DFT results

yttrium metaborate (space group Ibam, orthorhombic); r2SCAN+SOC; electron effective mass 0.98 electron masses